First-principles data

Task: estimate the r²SCAN on HSE06 geometries result for the tungsten–aluminum complex (W_Hf–Al_Hf) in HfZrO4 (HZO) in Pc (polar orthorhombic phase, Hf and Zr in alternate (001) planes, charge 0, spin 1/2, about C1 symmetry, nucleus: Hf with 7 O at 2.03 to 2.26 Å, 3.79 Å from the atom with the most spin).
Answer: Voronoi spin population of the atom 0.003 electrons

Q: What does DD-PBE0 on HSE06 geometries give for the tellurium–tin complex (Te_Si–Sn_Si) in silicon-I (charge +1, spin 1/2, about C3v symmetry, nucleus: Si with 4 Si at 2.35 to 2.36 Å, 4.49 Å from the atom with the most spin, mean of 3 alike) (remark: probably depends on the cell's size)?
A: The Voronoi spin population of the atom is 0.002 electrons.

Task: estimate the DD-PBE0 on HSE06 geometries result for the silicon–germanium complex (Si_La–Ge_La) in hexagonal lanthanum oxide in P-3m1 (charge +1, spin 1/2, about C1 symmetry, nucleus: Si with 4 O at 1.64 to 1.67 Å and 2 La at 3.24 to 3.25 Å, part of the defect, 3.73 Å from the atom with the most spin) (remark: this charge is never the stable one).
Answer: Voronoi spin population of the atom 0.001 electrons

Q: What does r²SCAN on HSE06 geometries give for In on Hf's site next to N on O's site in monoclinic HfO2 in P21/c (charge +1, spin 1/2, on the O site with 3 Hf at a mean 2.08 Å, about C1 symmetry, nucleus: Hf with 7 O at 2.03 to 2.24 Å, 3.08 Å from the atom with the most spin)?
A: The Voronoi spin population of the atom is 0.010 electrons.

Q: What does r²SCAN on HSE06 geometries give for a scandium dopant on a silicon site (Sc_Si) in 3C-silicon carbide in F-43m (3C polytype, charge 0, spin 1/2, about C3v symmetry, nucleus: Si with 4 C at 1.87 to 1.88 Å, 1.87 Å from the atom with the most spin, mean of 3 alike)?
A: The Voronoi spin population of the atom is 0.000 electrons.

Task: estimate the HSE result for the vacancy–tellurium complex (V_P–Te_P) in zincblende gallium phosphide in F-43m (charge +1, spin 1/2, about C1 symmetry, nucleus: P with 4 Ga at 2.33 to 2.37 Å, 2.37 Å from the atom with the most spin) (remark: this charge is never the stable one).
Answer: Voronoi spin population of the atom 0.062 electrons, PAW-sphere s spin population of the atom 0.005 electrons, Np↑ − Np↓ in the atom's PAW sphere 0.026 electrons and d-orbital spin population in the atom's PAW sphere 0.003 electrons

Task: estimate the r²SCAN on HSE06 geometries result for the niobium–magnesium complex (Nb_Zr–Mg_Zr) in monoclinic zirconia (charge -2, spin 1/2, about C1 symmetry, nucleus: Zr with 7 O at 2.06 to 2.28 Å, 3.44 Å from the atom with the most spin).
Answer: Voronoi spin population of the atom 0.011 electrons

Q: What does PBEsol on HSE06 geometries give for the hydrogen–nitrogen complex (H_i–N_As) in cubic gallium arsenide (charge 0, spin 1/2, about C3v symmetry, nucleus: Ga with 1 H at 2.19 Å and 3 As at 2.43 Å, with the most spin)?
A: The Voronoi spin population of the atom is 0.259 electrons.

Task: estimate the r²SCAN on HSE06 geometries result for the beryllium–boron complex (Be_C–B_C) in C (carbon) in Fd-3m (charge 0, spin 1/2, about Cs symmetry, nucleus: C with 4 C at 1.53 to 1.56 Å, 2.43 Å from the atom with the most spin) (remark: probably depends on the cell's size).
Answer: Voronoi spin population of the atom 0.028 electrons

Q: What does r²SCAN on HSE06 geometries give for a lanthanum dopant on a zirconium site (La_Zr) in ZrSiO4 (zirconium silicate) in I4_1/amd (charge 0, spin 1/2, about C1 symmetry, nucleus: Si with 4 O at 1.59 to 1.65 Å, 1.65 Å from the atom with the most spin) (remark: the defect's images may have set the spin's place)?
A: The Voronoi spin population of the atom is -0.009 electrons.

Q: What does PBEsol on HSE06 geometries give for a rhenium dopant on a silicon site (Re_Si) in β-silicon nitride in P6_3/m (charge +2, spin 1/2, about Cs symmetry, nucleus: Si with 4 N at 1.70 to 1.80 Å, 3.09 Å from the atom with the most spin, mean of 2 alike)?
A: The Voronoi spin population of the atom is 0.011 electrons.

Q: What does PBEsol on HSE06 geometries give for a technetium dopant on a titanium site (Tc_Ti) in rutile titanium dioxide (charge +1, spin 1, about C2 symmetry, nucleus: Ti with 6 O at 1.91 to 2.07 Å, 3.63 Å from the atom with the most spin, mean of 2 alike)?
A: The Voronoi spin population of the atom is 0.019 electrons.

Task: estimate the DD-PBE0 on HSE06 geometries result for the cadmium–arsenic complex (Cd_Ga–As_N) in wurtzite gallium nitride in P6_3mc (charge 0, spin 1/2, about Cs symmetry, nucleus: Cd with 3 N at 2.12 to 2.13 Å and 1 As at 2.47 Å, part of the defect, 2.47 Å from the atom with the most spin).
Answer: Voronoi spin population of the atom 0.099 electrons

Q: What does r²SCAN on HSE06 geometries give for the tantalum–aluminum complex (Ta_Sn–Al_Sn) in rutile tin dioxide (charge +1, spin 1/2, about Cs symmetry, nucleus: Sn with 6 O at 2.03 to 2.25 Å, 2.25 Å from the atom with the most spin)?
A: The Voronoi spin population of the atom is -0.007 electrons.

Task: estimate the r²SCAN on HSE06 geometries result for the hydrogen–fluorine complex (H_i–F_O) in cubic yttrium oxide (charge -1, spin 1/2, about C1 symmetry, nucleus: Y with 6 O at 2.25 to 2.37 Å, 3.74 Å from the atom with the most spin).
Answer: Voronoi spin population of the atom 0.126 electrons

Task: estimate the PBEsol on HSE06 geometries result for a cadmium dopant on a silicon site (Cd_Si) in alpha-quartz silica (charge +2, spin 2, about C2 symmetry, nucleus: Si with 4 O at 1.58 to 1.68 Å, 1.68 Å from the atom with the most spin, mean of 4 alike) (remark: a lower, rearranged state exists; the ground state is unsure).
Answer: Voronoi spin population of the atom -0.011 electrons